Simulation summary

crystal & space group & method & magnetic moment per atom [μB per atom] \\
\hline
AgBi3Te2S3 & P3m1 & DFT (PBE) & 0.00 \\
CoFeLi₄O₆ & Cm, #8 & DFT (r2SCAN) & 0.00 \\
SnSr₂ & Fm-3m, #225 & DFT (r2SCAN) & 0.00 \\
BiClO₂Pb & Cmcm, #63 & HSE06+D3 & 0.00 \\
CuF₆V & P2₁/c, #14 & r2SCAN+U+rVV10 & 0.00 \\
sodium octafluoroprotactinate(V) & I4/mmm, #139 & DFT (r2SCAN) & 0.00 \\
LiGaSnF6 & Cm & DFT (r2SCAN) & 0.00 \\
Cl₄IRb & I4/mcm, #140 & DFT (PBE) & 0.00 \\
Ga₈Lu₃Ni₃ & Immm, #71 & DFT (r2SCAN) & 0.00 \\
Ba₄O₁₁Ta₂Zn₂ & I4/mmm, #139 & DFT (r2SCAN) & 0.00 \\
Pt2CdZn & P4/mmm & DFT (r2SCAN) & 0.00 \\
Nb₂PdS₅ & C2/m, #12 & DFT (PBE) & 0.00 \\